Calculated properties

Task: estimate the DFT (PBEsol) result for La3In4Ge (I4/mcm) (+1.5% biaxial strain in the (110) plane, other dimensions held).
Answer: mean density of states in a window of roughly ±0.4 eV centred on EF 0.640 states/eV per atom, energy difference ΔE with respect to the unstrained lattice 4.554 meV/atom and average of the two in-plane principal stresses (tension taken as positive) 1.794 GPa